formula & system & method & remark & quadrupole interaction constant C_Q of the ⁷¹Ga nucleus [MHz] \\
\hline
a-InGaO (In:Ga = 1:5) & Ga atom (bonded to 4 O; 3.60 Å from the defect) at interstitial H (charge -1; as H on metal; nearest metals Ga at 1.7 Å, In at 1.8 Å, Ga at 2.3 Å, In at 2.8 Å and Ga at 3.6 Å) & HSE06 on r²SCAN geometries & such values missed their lab check; a learned potential made the glass; usually not the lowest form at this charge; the sign means little, as η is near 1 & 21.9 \\